First-principles data

| crystal | symmetry | case | method | result |
|---|---|---|---|---|
| MgCdO₂ | R3̄m, No. 166 | +2.4% biaxial strain in the (0001) plane | PET-OMAD-S (machine-learned potential) | mean atomic volume 11.5 Å3/atom |
| CaPt₂SiGe | I4mm, No. 107 | - | LAK | average DOS within approximately ±0.2 eV of the Fermi level 0.457 states/eV per atom |